Q: What does r2SCAN give for Pb2SeSnTe2 (#44) (-1.6% biaxial strain in the (010) plane)?
A: The calculated direct band gap is 0.322 eV.